NaBa₄Be₂Zr₂B₆O₁₈ICl₂ (No. 102) was studied in r²SCAN, where its net magnetic moment μ equals 0.00 Bohr magnetons per atom.
scandium tantalum boride (ScTa₂B₆) (No. 191) was studied in r²SCAN, where its net magnetic moment μ equals 0.00 Bohr magnetons per atom.